Relaxed structures from a DFT study of these cases:
- an O vacancy with added H near the interface of orthorhombic Hf0.5Zr0.5O2(100) on amorphous SiO2
- an O vacancy near the interface of orthorhombic Hf0.5Zr0.5O2(100) on amorphous SiO2

They can include metastable forms and reference structures, such as a clean host or a free molecule. Learned potentials proposed many of the starting structures, and made any amorphous part.

A periodic cell (Hf25O174Si37Zr25), relaxed in r2SCAN:
261
Lattice="11.3069 0 0 0.0483 11.343 0 0 0 25.8547" pbc="T T T"
O 9.773 7.944 0.131
O 0.214 9.957 0.107
O 5.107 4.291 0.247
O 0.49 6.793 0.188
O 4.777 7.864 0.199
O 2.607 10.797 0.234
O 7.252 8.861 0.305
O 11.075 2.247 0.683
Zr 2.267 1.7 0.87
Zr 9.243 4.16 0.926
Hf 1.21 4.983 0.866
Zr 6.98 10.943 1.048
Hf 10.425 0.294 1.246
Zr 4.605 5.949 1.209
Hf 5.761 2.811 1.315
Hf 8.214 7.41 1.421
Hf 3.814 9.537 1.371
Zr 0.106 8.339 1.458
O 4.152 1.624 1.784
O 6.517 6.272 1.792
O 2.101 8.521 1.802
O 8.732 10.523 1.923
O 10.957 4.266 2.075
O 7.59 3.378 2.231
O 0.971 0.872 2.398
O 1.971 3.287 2.387
O 3.006 5.558 2.44
O 5.541 10.137 2.396
O 6.514 1.083 2.619
O 8.785 5.63 2.619
O 9.836 7.872 2.647
O 4.297 7.876 2.708
O 11.012 10.138 2.713
O 9.737 1.661 2.865
O 5.178 4.119 2.926
O 0.677 6.595 2.883
O 3.14 10.678 3.037
O 7.521 8.454 3.13
Zr 0.19 2.758 3.445
Zr 4.697 0.558 3.637
Zr 7.01 5.132 3.589
Zr 2.492 7.377 3.624
Zr 9.217 9.632 3.785
Hf 7.974 1.827 3.932
Hf 3.353 4.064 3.929
Hf 10.284 6.234 3.994
Hf 5.737 8.588 4.017
Hf 1.261 10.857 3.971
O 3.512 1.992 4.426
O 10.344 4.172 4.526
O 5.834 6.523 4.504
O 1.319 8.816 4.495
O 8.084 11.143 4.514
O 0.483 1.261 4.962
O 7.296 3.543 4.953
O 2.776 5.799 5.014
O 5.087 10.351 5.036
O 9.605 8.023 5.109
O 1.662 3.541 5.188
O 8.472 5.793 5.238
O 6.152 1.317 5.251
O 3.964 8.08 5.288
O 10.736 10.347 5.272
O 9.164 1.986 5.684
O 4.661 4.235 5.654
O 0.218 6.49 5.678
O 7.02 8.847 5.72
O 2.491 11.093 5.689
Zr 2.299 1.803 6.246
Zr 9.109 4.053 6.272
Zr 4.581 6.319 6.27
Zr 0.085 8.597 6.272
Zr 6.859 10.929 6.288
Hf 10.363 0.617 6.585
Hf 5.827 2.89 6.618
Hf 1.355 5.105 6.625
Hf 8.146 7.396 6.604
Hf 3.659 9.682 6.611
O 6.426 6.226 7.107
O 1.933 8.562 7.126
O 4.134 1.733 7.155
O 10.947 3.974 7.161
O 8.687 10.826 7.163
O 0.817 1.125 7.56
O 3.124 5.653 7.649
O 7.597 3.429 7.673
O 9.908 7.942 7.662
O 5.414 10.23 7.657
O 11.037 10.209 7.823
O 6.529 1.157 7.937
O 1.99 3.38 7.93
O 8.782 5.676 7.858
O 4.277 7.978 7.874
O 0.746 6.257 8.324
O 7.526 8.537 8.349
O 9.752 1.766 8.384
O 5.218 3.957 8.388
O 3.063 10.821 8.365
Zr 0.17 2.883 8.942
Zr 6.938 5.219 8.908
Zr 2.499 7.424 8.872
Zr 9.219 9.73 8.889
Zr 4.746 0.641 8.953
Hf 1.217 10.818 9.135
Hf 10.215 6.419 9.191
Hf 7.926 1.93 9.333
Hf 3.415 4.031 9.344
Hf 5.703 8.701 9.287
O 1.206 8.764 9.65
O 5.692 6.604 9.682
O 10.315 4.355 9.83
O 3.523 1.966 9.979
O 8.278 11.282 9.954
O 0.631 1.21 10.088
O 2.723 5.817 10.246
O 5.151 10.465 10.248
O 9.606 8.158 10.251
O 7.298 3.702 10.398
O 8.408 5.98 10.415
O 10.71 10.386 10.365
O 6.18 1.462 10.611
O 1.601 3.538 10.647
O 3.887 8.206 10.552
O 4.659 4.297 11.038
O 11.317 6.551 11.024
O 7.015 8.955 10.954
O 9.161 2.209 11.127
O 2.255 10.835 11.123
Zr 4.448 6.407 11.45
Zr 2.17 1.55 11.519
Zr 9.034 4.285 11.502
Zr 0.135 8.676 11.459
Hf 9.989 0.416 11.667
Zr 6.735 10.967 11.676
Hf 1.219 5.259 11.869
Hf 8.238 7.568 11.851
Hf 5.897 3.055 12.11
O 6.381 6.391 12.159
O 1.829 8.237 12.305
Hf 3.356 9.511 12.316
O 10.851 3.993 12.535
O 0.265 1.485 12.6
O 8.461 11.118 12.592
O 2.994 5.814 12.839
O 9.891 8.197 12.904
O 3.466 0.997 12.976
O 8.775 5.817 13.015
O 10.974 10.345 12.955
O 6.079 1.279 13.13
O 5.169 10.396 13.095
O 7.44 3.82 13.237
O 4.608 7.756 13.19
O 1.856 3.272 13.33
Si 0.242 2.857 13.437
O 7.288 8.299 13.545
O 4.516 3.435 13.57
Si 6.1 7.253 13.576
Si 4.793 0.511 13.789
O 0.788 5.865 13.789
Si 10.337 9.298 14.037
Si 7.801 5.164 14.164
O 2.707 9.88 14.181
Si 2.268 6.141 14.334
Si 3.156 3.522 14.402
O 6.471 6.033 14.622
O 10.888 2.611 14.849
O 0.307 8.739 14.841
O 2.891 4.906 15.187
O 2.531 7.46 15.205
Si 1.879 8.951 15.196
O 9.207 9.626 15.15
O 4.779 0.676 15.415
O 2.895 2.371 15.511
O 8.661 4.985 15.52
O 0.335 0.279 15.962
Si 11.008 1.737 16.209
Si 4.139 1.835 16.387
O 9.468 7.367 16.469
O 5.124 3.133 16.577
Si 9.219 8.967 16.648
Si 9.388 5.777 16.75
O 1.802 9.58 16.713
O 9.51 1.498 16.774
O 10.809 5.047 17.037
O 0.554 2.658 17.227
Si 0.55 10.509 17.158
O 7.549 3.057 17.449
O 10.475 9.67 17.411
O 7.822 9.222 17.477
Si 6.072 3.56 17.823
O 3.688 1.383 17.884
Si 8.754 2.18 18.033
Si 11.149 3.837 18.076
O 6.115 5.138 18.229
O 8.647 5.559 18.156
O 0.762 0.057 18.497
O 9.838 3.145 18.762
Si 7.127 8.952 18.943
O 8.142 1.064 19.014
O 5.565 2.706 19.096
Si 7.36 5.821 19.066
O 0.817 4.332 19.237
O 5.505 9.082 19.193
O 7.369 7.405 19.306
Si 4.247 1.814 19.362
O 1.403 6.886 19.645
O 0.693 9.362 19.937
O 7.795 9.986 19.999
Si 0.368 10.927 19.983
Si 8.505 0.054 20.221
O 4.657 0.483 20.156
O 10.12 11.135 20.228
Si 1.216 5.427 20.321
O 3.29 2.64 20.397
O 7.489 5.101 20.506
Si 1.617 8.219 20.539
O 3.165 8.691 20.503
Si 4.774 8.794 20.63
O 2.635 5.075 20.982
O 1.075 0.362 21.16
O 5.109 4.321 21.222
O 5.354 7.449 21.332
Si 3.591 3.875 21.434
O 0.115 5.543 21.52
O 8.141 0.747 21.631
Si 4.711 0.138 21.742
O 5.158 9.925 21.732
Si 6.6 4.584 21.756
O 1.001 7.948 22.025
O 7.277 3.225 22.302
O 3.303 0.321 22.454
O 5.743 1.083 22.533
Si 1.724 0.539 22.619
Si 7.264 1.638 22.66
Si 0.377 6.606 22.723
O 6.444 5.723 22.916
Si 5.506 7.048 22.894
O 3.407 3.62 23.027
O 1.428 2.031 23.174
O 4.028 6.882 23.522
O 1.587 6.117 23.671
O 10.385 6.798 23.659
O 1.259 10.762 23.672
O 6.218 8.202 23.806
Si 2.549 2.783 24.111
Si 2.709 6.978 24.458
O 2.273 8.552 24.747
Si 7.911 1.618 24.925
O 3.342 1.697 24.981
Si 1.585 10.023 25.062
O 8.41 3.072 25.348
Si 10.249 6.463 25.266
Si 5.888 8.756 25.275
O 1.911 3.555 25.448
O 10.78 4.834 25.48
O 5.323 10.246 25.603
O 8.78 0.447 25.675
O 0.346 1.223 25.664
O 6.506 1.393 25.823
O 8.687 5.889 25.827
O 2.913 6.103 25.81
